Computed values

Calculations on interstitial In in InGaO3 [R-3] with HSE06 (remark: further charges may be stable) yield a (3+/2+) charge transition level above the VBM of 3.27 eV, a (3+/2+) charge transition level below the CBM of 0.15 eV, a (2+/+) charge transition level above the VBM of 3.35 eV, a (2+/+) charge transition level below the CBM of 0.07 eV, a (+/0) charge transition level above the VBM of 3.40 eV and a (+/0) charge transition level below the CBM of 0.02 eV.

Calculations on the (0 1 0) Pd2Se3 surface [Cmcm] (2 Se termination above Se, from the bulk band edges) with r2SCAN+rVV10 yield an ionization energy of 4.96 eV.

With r²SCAN, we obtain for the (111) surface of LaIr2 [Fd-3m] (ending in half a plane of Ir over La) an E_surf of 1.75 J m⁻².

Calculations on Li incorporated on the Zn sublattice (Li_{Zn}) in SnZnSbAs [Cc] with DD-RSH-CAM yield a (0/−) charge transition level above the VBM of 0.01 eV and a (0/−) charge transition level below the CBM of 0.57 eV.

Calculations on interstitial H in Ba2GeAs2 [P21/c] with r2SCAN+rVV10 with HSE06 band edges yield a (+/0) charge transition level above the VBM of 0.38 eV, a (+/0) charge transition level below the CBM of 0.54 eV, a (0/−) charge transition level above the VBM of 0.55 eV and a (0/−) charge transition level below the CBM of 0.36 eV.

With HSE06, we obtain for the (1 1 -1) CuLa2S4 surface [P21/c] (S termination above Cu (out of CuS), S (out of CuS), S, La, S, La and S, from the bulk band edges) an ionization energy of 5.42 eV.

Calculations on Gd on Ga's site in Ga2AlN3 [Imm2] with r2SCAN with HSE06 band edges yield a free-to-bound emission linewidth at room temperature (electron capture in charge state +1) of 0.48 eV.

Calculations on the (0001) Co12Eu2P7 surface [P-6] (EuCo6P4 termination above EuCo6P3 and, on the other side, EuCo6P3 termination above EuCo6P4) with r²SCAN yield an average surface energy of 1.88 J m⁻² and a mean direction-averaged surface stress (tensile positive) of 2.2 N/m.

Calculations on a random substitutional alloy of V3Se2Te2 [C2/m] with r²SCAN yield a heat of mixing of 27.6 meV/atom, an alloy interaction parameter of 0.193 eV per shared site, a net magnetic spin moment μ_spin of 0.00 μB/atom, a theoretical density of 6.14 g/cm³ and a relative volume of mixing ΔV_mix/V_Vegard of 0.0 %.

Calculations on Ar migration by the interstitial mechanism in Ge [Fd-3m] (diamond-cubic, charge 0) with HSE06 yield a migration energy (Em) for three-dimensional transport of 1.32 eV.

Calculations on Li incorporated on the Mg sublattice (Li_{Mg}) in ZnMgS2 [P-4m2] with r2SCAN with HSE06 band edges yield a number of unpaired spins in charge state +1 of 0.00, a number of unpaired spins in charge state 0 of 1 and a number of unpaired spins in charge state -1 of 0.00.

With r²SCAN, we obtain for a random alloy of Ag2.25Cu0.75PS4 [Pmn21] an avg. NN spacing (Ag–S) of 2.56 Å and an avg. NN spacing (Cu–S) of 2.32 Å.

With r2SCAN+rVV10, we obtain for the (2 0 -1) monoclinic NbTe2 surface [C2/m] (Te termination above Te and Te) a work function Φ of 5.04 eV.

With r2SCAN with HSE06 band edges, we obtain for N incorporated on the O sublattice (N_{O}) in WY2O6 [P212121] (site 4a at 0.18 0.64 0.82) (remark: further charges may be stable) a ZPL position for electron capture by a center of charge 0 of 2.83 eV, a relaxation energy for electron capture in charge state 0 of 1.48 eV, a mean energy of the phonons coupled to electron capture by a center of charge 0 of 50 meV, a S (Huang–Rhys, lower bound) for e⁻ capture at q = 0 of 29.5, a classical activation energy for non-radiative electron capture by a centre of charge 0 of 0.31 eV and a luminescence band maximum for radiative capture of an electron by the defect with charge 0 of 1.35 eV.

Calculations on the (2 0 -1) RuBa2O2Se2 surface [C2/m] (Ba termination above O) with r²SCAN yield a local magnetic moment of the topmost Ru atoms of 1.12 Bohr magnetons.

Calculations on Ce on the Au site in monoclinic AsAuO4 [C2/c, #15] (in equilibrium with the phases into which the crystal would decompose) with r2SCAN with HSE06 band edges (remark: further charges may be stable) yield a ΔEf(q = +1) with the Fermi energy at the VBM of -0.74 eV, a ΔEf(q = 0) with the Fermi energy at the VBM of 1.53 eV, a ΔEf(q = -1) with the Fermi energy at the VBM of 4.83 eV and a ΔEf(q = -2) with the Fermi energy at the VBM of 8.05 eV.

With r²SCAN, we obtain for a neutral Er vacancy defect (Vac_{Er}) in AlZn11Er [C2/m] (Er-rich) a defect formation enthalpy ΔHf of 3.56 eV.

With r²SCAN, we obtain for the (100) surface of InV2O5 [Cmcm] (ending in InV2O5 over InV2O5) an outward displacement of the outermost In atoms relative to the slab centre of -0.04 Å and an outward displacement of the outermost V atoms relative to the slab centre of -0.05 Å.

Calculations on Nd on Mo's site in 2H-MoS2 [P63/mmc] with r2SCAN+rVV10 with HSE06 band edges (remark: further charges may be stable) yield a non-4f unpaired-electron count for net charge 0 of 1 and a non-4f unpaired-electron count for net charge -1 of 0.00.

Calculations on the (1 0 1) Cu2PSe4 surface [I-42m] (Se termination above Cu) with r²SCAN yield an azimuthally averaged tensile surface stress of -0.1 N/m.

Calculations on the (10-11) CoMgSrF6 surface [P-31c] (F termination above F and Mg, from the bulk band edges) with HSE06 yield an ionization energy of 6.98 eV.

Calculations on the (0 0 1) ScAsS3 surface [Pnma] (S termination above As) with r2SCAN+rVV10 yield an outward displacement of the outermost S atoms relative to the slab centre of 0.07 Å.

With r²SCAN, we obtain for the (10-10) Cu2BaGeS4 surface [P3121] (S termination above S and BaCu, from the bulk band edges) an ionization energy of 4.61 eV.

With HSE06, we obtain for the Be-O pair (Be_{Ga}–O_{N}) in hexagonal GaN (remark: shallow levels aren't counted) a stable charge state for all Fermi levels in the gap of 0 e.